First-principles data

compound, symmetry, system, functional, result
tetragonal W-Pd compound WPd4, "I4/m, no. 87", -, rSCAN, density of states within about 0.4 eV of the Fermi level 0.683 states/eV per atom
RuGa2, Fddd, "(001) surface, 13.0 Å film", LDA, work function 4.69 eV